DFT results

| Crystal | Space group | Theory | Bulk elastic modulus [GPa] |
|---|---|---|---|
| zirconium copper aluminum germanide Zr₃CuAl₃Ge₂ | P-62m, #189 | r²SCAN | 129 |
| gallium aluminum antimonide Ga₃AlSb₄ | P-43m, #215 | r2SCAN+rVV10 | 56 |
| Hf2WSi2 | P4/mbm | r²SCAN | 191 |
| sodium platinum silicide Na₃Pt₁₀Si₅ | R32, #155 | r²SCAN | 146 |
| Sc-Ti-Al compound Sc₂TiAl₉ | P4/mmm, #123 | r²SCAN | 101 |
| hafnium iridium silicide Hf₂IrSi₂ | P4/mbm, #127 | r²SCAN | 198 |
| barium lanthanum platinum boride BaLaPt₈B₂ | P6/mmm, #191 | r²SCAN | 175 |
| Ti-Rh-Pt compound Ti₆RhPt₅ | C2/m, #12 | r²SCAN | 209 |